First-principles data

crystal	symmetry	method	result
Au2Ge	C2/m, #12	DFT (r2SCAN)	formation enthalpy 0.12 eV atom⁻¹
MnPd7P2	I4/mmm, #139	DFT (r2SCAN)	reflectivity at 450 nm 52 %; reflectivity at 550 nm 55 %; reflectivity at 633 nm 57 %; reflectivity at 650 nm 57 %
Sc6IrAg5	Immm, #71	DFT (r2SCAN)	ε2^inter(0.5 eV) 65; ε2^inter(0.75 eV) 23; ε2^inter(1 eV) 14; ε2^inter(1.25 eV) 11; ε2^inter(1.5 eV) 9.8; ε2^inter(2 eV) 8.1
RbSrHgBi	F-43m, #216	hybrid DFT (HSE06)	theoretical band gap Eg 1.17 eV
Ba2Zn3Al5	Ibam, #72	DFT (r2SCAN)	width of the photon-energy range with hyperbolic dispersion 0.00 eV; interband ε2 averaged over 800–2500 nm 22
Sc4Co2RuGa	R-3m, #166	DFT (r2SCAN)	density of states at the Fermi energy 0.36 per eV per atom
La2MgS4	Pnma	r²SCAN+rVV10	electron effective mass along b 0.60 m_0; me*[001] 2.1 m_0; me*[100] 2.6 m_0
Y4Zr3O12	P1	DFT (r2SCAN)	Pugh ratio (K/G) 2.21; longitudinal sound velocity vL 7.17 km/s; S-wave velocity VS 3.81 km/s; average acoustic velocity 4.25 km/s; TD 537 K; minimum lattice thermal conductivity 1.5 W/m·K
RbLuF4	Cmcm, #63	DFT (r2SCAN)	hole effective mass along a 25 m_0; b-axis hole effective mass 29 m_0
Y2Co2Ag	P4/mbm, #127	DFT (r2SCAN)	average Bader volume of Y 15.8 Å3; average Bader volume of Co 20.5 Å3; average Bader volume of Ag 26.2 Å3
SrCdP2O7	P21/c, #14	DFT (r2SCAN)	average Bader volume of Sr 17.1 Å3; average Bader volume of Cd 15.1 Å3; average Bader volume of P 2.8 Å3; average Bader volume of O 15.9 Å3
Nb6Mo5Ru	Immm, #71	DFT (r2SCAN)	width of the photon-energy range with hyperbolic dispersion 0.00 eV; interband ε2 averaged over 800–2500 nm 41
Ca2VN3	C2/c, #15	r²SCAN shifted to the HSE06 gap	long-wavelength index of refraction 2.51; ε∞ 6.30; 589 nm refractive index 2.71; birefringence Δn at long wavelengths 0.069; refractive-index anisotropy at 589 nm 0.098; Abbe's number 7.8
Li5CrBr8	Cmmm	r²SCAN+U shifted to the HSE06 gap	long-wavelength index of refraction 1.90; ε∞ 3.59; 589 nm refractive index 1.96; birefringence Δn at long wavelengths 0.012; refractive-index anisotropy at 589 nm 0.015; Abbe's number 16
Cr6C2N	P-31m, #162	DFT (r2SCAN)	d(log moment)/d(log volume) 2.88; hydrostatic bulk modulus 161 GPa
TiAlGe	P4/nmm, #129	DFT (r2SCAN)	Ge 4p electron count per atom (filled states) 3.1; germanium 4p band centre (filled states only, Fermi level at zero) -3.17 eV
ScCo3Ge2	P6/mmm, #191	DFT (r2SCAN)	product of resistivity and electron mean free path along the least favourable axis 23.9 ×10⁻¹⁶ Ω m²
cubic perovskite AgMgF3	Pm-3m, #221	DFT (r2SCAN)	electron effective mass for density of states calculations 0.47 m_0; effective density of states for electrons at T = 300 K 8.2e+18 cm^-3; effective mass of a hole (m*h) 4.3 m_0; hole density-of-states effective mass 29 m_0; effective density of states for holes at T = 300 K 3.8e+21 cm^-3; splitting of the top two valence bands 0.00 eV
ordered Hf0.5Zr0.5PS	Imm2, #44	DFT (r2SCAN)	smallest phosphorus–phosphorus separation d_min 2.23 Å; NN Hf–S separation 2.58 Å; NN Zr–S separation 2.61 Å
Sr2Au4GaGe3	P-4m2, #115	DFT (r2SCAN)	ε2^inter(0.5 eV) 55; ε2^inter(0.75 eV) 37; ε2^inter(1 eV) 23; ε2^inter(1.25 eV) 18; ε2^inter(1.5 eV) 19; ε2^inter(2 eV) 13
Na2NpS3	C2/m, #12	DFT (r2SCAN)	average Bader charge of Na 0.87 e; average Bader charge of Np 2.06 e; average Bader charge of S -1.26 e
Sc2MnIr5B2	P4/mbm, #127	DFT (r2SCAN)	Sc 3d electron count per atom (filled states) 1.8; scandium 3d band centre (filled states only, Fermi level at zero) -3.10 eV; Mn 3d electron count per atom (filled states) 5.5; manganese 3d band centre (filled states only, Fermi level at zero) -2.87 eV; Ir 5d electron count per atom (filled states) 7.9; iridium 5d band centre (filled states only, Fermi level at zero) -3.61 eV
HfZr8	I4/mmm, #139	DFT (r2SCAN)	width of the photon-energy range with hyperbolic dispersion 0.00 eV; interband ε2 averaged over 800–2500 nm 29
Zn3Se2S	Cc	DFT (r2SCAN)	electron effective mass at 14° from the c axis 0.15 m_0; effective mass of electrons at an angle of 14° to the normal of the (100) plane 0.16 m_0; electron effective mass along b 0.16 m_0
PuNi2Si2	I4/mmm	DFT (r2SCAN)	formation enthalpy -0.74 eV atom⁻¹
La3Al2Ge2	Immm, #71	DFT (r2SCAN)	formation enthalpy -0.81 eV atom⁻¹
Zr3AsSe3	I4132, #214	DFT (r2SCAN)	shear elastic modulus 49.6 GPa; tensile modulus 122 GPa; Poisson's ratio 0.23; density 6.13 g/cc; hydrostatic bulk modulus 74.2 GPa; universal anisotropy factor AU 0.87
alpha-PbO	P4/nmm, #129	r²SCAN+rVV10	ab-plane effective electron mass 0.31 m_0; me*[001] 0.41 m_0
Y2ZrN3	I4/mmm	DFT (r2SCAN)	Y 4d projected DOS at the Fermi level (states/eV per Y atom) 0.23; Zr 4d projected DOS at the Fermi level (states/eV per Zr atom) 0.43; N 2p projected DOS at the Fermi level (states/eV per N atom) 0.066
SrScZn4	P6/mmm	DFT (r2SCAN)	Drude plasma frequency 3.99 eV; Fermi velocity vF (rms) 5.35 ×10⁵ m/s; bulk resistivity × electron mean free path 17.9 ×10⁻¹⁶ Ω m²; minimum plasma energy ħω_p 2.52 eV; ωp,max 4.55 eV; ρλ along the most favorable axis 14.4 ×10⁻¹⁶ Ω m²
Sc4PbC2S	P-6m2, #187	DFT (r2SCAN)	formation enthalpy -1.15 eV atom⁻¹
Sr3Pd3In8	Immm, #71	DFT (r2SCAN)	average Bader charge of Sr 1.38 e; average Bader charge of Pd -0.86 e; average Bader charge of In -0.20 e